{"compound": "TiReSi", "space_group": "P31m", "method": "AM05", "density of states N(E) averaged over approximately EF ± 0.4 eV [states/eV per atom]": 0.274}
{"compound": "orthorhombic platinum monosilicide", "method": "DFT-r2SCAN", "density of states N(E) averaged over approximately EF ± 0.4 eV [states/eV per atom]": 0.234}
{"compound": "KLaAl8 intermetallic", "space_group": "C2/m, monoclinic", "method": "DFT-PBE", "density of states N(E) averaged over approximately EF ± 0.4 eV [states/eV per atom]": 0.339}
{"compound": "Au5InSn6 intermetallic", "space_group": "C2/m, monoclinic", "method": "DFT-PBE", "density of states N(E) averaged over approximately EF ± 0.4 eV [states/eV per atom]": 0.399}
{"compound": "ordered CdS0.5Se0.5", "space_group": "P4/mmm, tetragonal", "system": "neutral Cd vacancy (next to 2 S and 4 Se), 32-atom cell", "method": "DFT-PBE", "remark": "doubtful", "density of states N(E) averaged over approximately EF ± 0.4 eV [states/eV per atom]": 0.317}
{"compound": "Cr3Si-type trimolybdenum silicide", "method": "DFT-r2SCAN", "density of states N(E) averaged over approximately EF ± 0.4 eV [states/eV per atom]": 0.468}
{"compound": "RhCuAl4", "space_group": "I422", "system": "neutral Al-on-Cu antisite, 24-atom cell", "method": "DFT-PBEsol", "density of states N(E) averaged over approximately EF ± 0.4 eV [states/eV per atom]": 0.426}
{"compound": "WMo3C4", "space_group": "P-6m2", "system": "P substituting for C (next to 6 Mo), 1 in 12", "method": "DFT-PBE", "density of states N(E) averaged over approximately EF ± 0.4 eV [states/eV per atom]": 0.202}
{"compound": "VTi2CN2", "space_group": "P3m1, trigonal", "method": "DFT (LDA)", "density of states N(E) averaged over approximately EF ± 0.4 eV [states/eV per atom]": 0.449}
{"compound": "molybdenum silicide MoSi", "space_group": "P213, cubic", "system": "Bi incorporated on the Si sublattice, 6.25% Bi", "method": "DFT-r2SCAN", "density of states N(E) averaged over approximately EF ± 0.4 eV [states/eV per atom]": 0.605}
{"compound": "NaTh3 intermetallic", "space_group": "Pm-3m, cubic", "method": "r2SCAN+SOC", "density of states N(E) averaged over approximately EF ± 0.4 eV [states/eV per atom]": 1.290}
{"compound": "MoSi3C4", "space_group": "P3m1, trigonal", "system": "neutral antisite Si on the Mo sublattice, 32-atom cell", "method": "DFT-r2SCAN", "density of states N(E) averaged over approximately EF ± 0.4 eV [states/eV per atom]": 0.211}